Calculated properties

According to DFT-r2SCAN, RbP3O8 (P-3) has a NN P–O separation of 1.48 Å and a NN Rb–O separation of 2.94 Å.
According to DFT-r2SCAN, Pd6Sn2P (P-62m) has a density of states at the Fermi level of 0.19 per eV per atom.
According to r²SCAN+rVV10 shifted to the HSE06 gap, Ni2Al2Se5 (P-3m1) has a real part of the refractive index at 589 nm with the electric field perpendicular to c of 3.54 and a c-axis refractive index at 589 nm of 3.25.
At the DFT-HSE06 level, CuV3O8 (P-1) shows a calculated E_gap of 2.4 eV.
According to DFT-r2SCAN, Ta5Ru (C2/m) has an elastic stiffness constant C46 of 5.6 GPa.
At the DFT-r2SCAN level, Fe6CoPt (P4/mmm) shows a net spin moment of 2.4 Bohr magnetons per atom.
According to DFT-r2SCAN, CaIr2 (P63/mmc) has a Drude plasma frequency of 4.32 eV, a root mean square (RMS) electron velocity on the Fermi surface of 4.32 ×10⁵ m/s, a product of electrical resistivity ρ and carrier mean free path λ of 12.1 ×10⁻¹⁶ Ω m², a minimum plasma frequency of 4.23 eV, a largest principal plasma frequency of 4.48 eV and a ρλ along the most favorable axis of 11.5 ×10⁻¹⁶ Ω m².
According to DFT-r2SCAN, CaSc4Rh5 (P4/mmm) has an absorption cross section per particle volume (C_abs/V) for a small sphere immersed in water, 400 to 700 nm of 25 μm²/μm³ and an absorption cross section per particle volume (C_abs/V) for a small sphere immersed in water, 700 to 1350 nm of 5.2 μm²/μm³.
At the DFT-r2SCAN level, Sr2InAl7 (P-4m2) shows a reflectivity (450 nm) of 66 %, a reflectivity (550 nm) of 60 %, a reflectivity (633 nm) of 60 % and a reflectivity (650 nm) of 60 %.
According to r²SCAN + spin-orbit coupling, Al8SbAs7 (F-43m) has a spin-orbit splitting energy Δ_0 of the valence band of 0.40 eV, a spin-splitting energy ΔE (VB) of 0.00 meV and a conduction-band spin splitting Δ_c of 0.00 meV.
At the DFT-r2SCAN level, RbGaO2 (Pbca) shows a m*_h,∥c of 4.0 m_e, a b-axis hole mass m_h,b of 4.4 m_e and a m*_h,a of 14 m_e.
At the DFT-r2SCAN level, CaLaPtGa (Amm2) shows a density of states at the Fermi level of 0.73 per eV per atom.
At the r²SCAN+U level, RbCr(CO3)2 (R-3) shows a valence band effective density of states N_v at 300 K of 1.3e+21 cm⁻³, a splitting between the top valence band and the next same-spin band of 0.00 eV and an energy separation between the spin-up and spin-down valence-band maxima of 0.49 eV.
At the DFT-r2SCAN level, Sr2Cu3Zn (Fmmm) shows a principal component of the electric field gradient at the zinc site of 5.63 ×10²¹ V/m², a Zn-site field-gradient asymmetry parameter of 0.06, a Zn NQCC (absolute value) of 16.6 MHz and a highest zero-field quadrupole resonance frequency of the Zn nuclei of 4.98 MHz.
According to DFT-r2SCAN, NaAgInF6 (P42nm) has an occupation n_2p per F atom of 5.6 and a VBM-referenced center of mass of the occupied F 2p partial DOS of -2.90 eV.
According to r²SCAN+rVV10, La6GeS5 (C2/m) has a ΔE_f of -2.2 eV per atom.
At the r²SCAN+rVV10 level, BiCuSnTe3 (P21/m) shows a principal component of the electric field gradient at the bismuth site of -9.33 ×10²¹ V/m², a Bi-site field-gradient asymmetry parameter of 0.37, a Bi NQCC (absolute value) of 95.2 MHz, a highest zero-field quadrupole resonance frequency of the Bi nuclei of 15.7 MHz, a principal component of the electric field gradient at the copper site of 6.19 ×10²¹ V/m² and a Cu-site field-gradient asymmetry parameter of 0.32.
According to r²SCAN+rVV10, BaAg2SnTeS3 (P1) has a rate of change of the band gap with pressure of -48.5 meV/GPa, a calculated hydrostatic deformation potential of the gap (dE_g/dlnV) of 1.45 eV and a bulk modulus of 29.9 GPa.
According to DFT-r2SCAN, La4AgAuN (Cmcm) has an occupation n_5d per La atom of 2.0, a centre of gravity of the occupied La 5d states with respect to the Fermi energy of -1.63 eV, an occupation n_4f per La atom of 0.2, a centre of gravity of the occupied La 4f states with respect to the Fermi energy of -2.01 eV, an occupation n_4d per Ag atom of 9.7 and a centre of gravity of the occupied Ag 4d states with respect to the Fermi energy of -5.08 eV.
According to DFT-r2SCAN, La7Rh2Te2 (Cm) has a volume per atom of 32 A^3/atom.
According to DFT-r2SCAN, La6IrIn2 (P-62m) has a volume scaling exponent of the magnetic moment of 5.81 and a bulk modulus of 36.6 GPa.
According to r²SCAN+rVV10, CuTa2S4 (P3m1) has a reflectivity (450 nm) of 33 %, a reflectivity (550 nm) of 34 %, a reflectivity (633 nm) of 33 % and a reflectivity (650 nm) of 32 %.
At the DFT-r2SCAN level, KNa2BN2 (I4/mmm) shows a bulk elastic modulus of 48 GPa.
At the r²SCAN shifted to the HSE06 gap level, Sc2Hf2O7 (C2/m) shows a photon energy hν at the 1 per micron onset of direct absorption of 6.25 eV, a calculated absorption onset relative to the band gap of 0.18 eV, a photon energy hν at the 10 per micron onset of direct absorption of 6.47 eV, a coefficient of direct absorption for 589 nm light of 0.00 per μm and an ideal solar conversion efficiency of a 0.5 micron thick PV cell without phonon-assisted absorption of 0.0 %.